Calculated properties

HSE06 run on BaLaNO (space group R3m), -2.4% biaxial strain in the (0001) plane finished: electron effective mass = 0.54 m_e
PBEsol run on ZrGeO4 (space group I41/a), -1.5% biaxial strain in the (001) plane finished: electron effective mass = 0.87 m_e
PBEsol run on IrN2 (space group P21/c) finished: electron effective mass = 1.41 m_e
SCAN+rVV10 run on BaB2O3F2 (space group P31m) finished: electron effective mass = 1.37 m_e
MS0 run on V2CaO6 (space group C2/m) (remark: doubtful) finished: electron effective mass = 7.00 m_e
LDA run on C6HBr2N3O6 (space group C2) (remark: doubtful) finished: electron effective mass = 4.77 m_e
MS1 run on PbSrH2O2ClBr (space group P3m1) finished: electron effective mass = 0.57 m_e
r²SCAN+D3(BJ) run on C8H6I4 (space group P-1), at 1.5 GPa (remark: doubtful) finished: electron effective mass = 3.13 m_e
rev-vdW-DF2+U run on C10H24Cu2N4O8 (space group P-1), 0.5 GPa (remark: not the ground state; doubtful) finished: electron effective mass = 4.98 m_e
r2SCAN run on Ga3Al5P6Sb2 (space group Cm) finished: electron effective mass = 0.21 m_e
PBEsol run on Au4K2AsP (space group P1) finished: electron effective mass = 0.37 m_e
r2SCAN run on Hg2CdMgSe4 (space group I-42m) finished: electron effective mass = 0.07 m_e
HSE06 run on Ag2Rb5KBr4 (space group C2/m), -2.25% strain along [100], no Poisson relaxation finished: electron effective mass = 0.62 m_e
r2SCAN run on K2SI3Br3 (space group Fmm2), biaxial ε∥ = +2.4%, (001) plane finished: electron effective mass = 0.29 m_e
TPSS run on InSc5N6 (space group P2/m) finished: electron effective mass = 0.28 m_e
rVV10 run on alpha-CF4 (space group C2/c), 2 GPa finished: electron effective mass = 0.65 m_e
r2SCAN run on Al2In3P3Sb2 (space group Imm2), [100] axis strained uniaxially by -1% finished: electron effective mass = 0.12 m_e
GAM run on PbMgP2 (space group I-42d), [001] axis strained uniaxially by +2.4% finished: electron effective mass = 0.09 m_e
HSE12 run on YBr3 (space group R-3) finished: electron effective mass = 1.66 m_e
LDA run on C4H4Br2HgN2 (space group C2/c) finished: electron effective mass = 1.83 m_e
LDA run on InGaSSe (space group Pmn21), -1% biaxial strain in the (001) plane (remark: doubtful: it relaxed to a cell whose proportions differ from the given one's by over 8%) finished: electron effective mass = 0.19 m_e
PBEsol run on NbBiO4 (space group Cmc21), [010] axis strained uniaxially by +1% (remark: doubtful) finished: electron effective mass = 0.79 m_e
SCAN run on AlCsAsH (space group P3m1), biaxial ε∥ = +0.8%, (0001) plane finished: electron effective mass = 0.20 m_e
TASK run on AgLi3Sr4Te4F4 (space group I-42m), [110] axis strained uniaxially by -3% finished: electron effective mass = 0.42 m_e
r²SCAN+rVV10 run on SiGe3N4O2 (space group P1), biaxial ε∥ = +1.5%, (001) plane finished: electron effective mass = 0.36 m_e
PBEsol run on 21R-SiC, 2 GPa finished: electron effective mass = 0.50 m_e [experiment: SiC (phase not stated) at ambient pressure: electron mass = 0.6 m_e]
LMBJ run on C6Cl6 (space group P21/c) finished: electron effective mass = 3.28 m_e
mBJ run on YGaO3 (space group Pm-3m) finished: electron effective mass = 0.61 m_e
PBEsol run on MgB2SiN4 (space group I-42m) finished: electron effective mass = 0.45 m_e
r2SCAN run on AlIn5Sb6 (space group C222) finished: electron effective mass = 0.02 m_e
PBEsol run on AuRb3Ge4 (space group Pmmn) finished: electron effective mass = 0.68 m_e
LDA (VWN) run on MgTe (space group P-3m1) finished: electron effective mass = 0.27 m_e